Zn3InGaO6 (R3m) by GW (G0W0@r2SCAN) => quasiparticle weight at the valence band maximum 0.76, spectral weight of the quasiparticle peak at the CBM 0.83
FePO₄ (Pbca) by r2SCAN+U => hole effective mass along c 4.0 m0, m*h,b 5.2 m0, mh* (∥ a) 5.7 m0
K₃MgCl₅ (I4/mcm) by HSE => calculated minimum direct band gap 5.95 eV, calculated Eg (with SOC) 5.80 eV
Lu3RuO7 (Amm2) by r²SCAN => hole effective mass along c 8.8 m0, m*h,b 9.6 m0, mh* (∥ a) 25 m0
TiPd₄Cu (C2/m) by r²SCAN => free-carrier plasma frequency 4.03 eV, rms electron group velocity at EF 4.74 ×10⁵ m/s, ρ0λ product 15.4 ×10⁻¹⁶ Ω m², smallest intraband plasma frequency 3.25 eV, maximum plasma energy ħω_p 4.81 eV, figure of merit ρλ along the optimal transport axis 12.1 ×10⁻¹⁶ Ω m²
Rb₂WBr₅Cl (Fmm2) by r2SCAN+U+rVV10 => rubidium electric field gradient (Vzz) 1.28 ×10²¹ V/m², asymmetry parameter η of the Rb EFG tensor 0.13, magnitude of CQ(Rb) 4.12 MHz, highest pure quadrupole resonance frequency of rubidium 2.06 MHz, tungsten electric field gradient (Vzz) -25.5 ×10²¹ V/m², asymmetry parameter η of the W EFG tensor 0.32
Ba₂Co₂PaO₆ (R3̄m) by r2SCAN+U => effective hole mass parallel to the ab plane 5.0 m0
Cs₄Cl₃F (Cmmm) by r2SCAN+rVV10 => heat of formation -2.4 eV atom⁻¹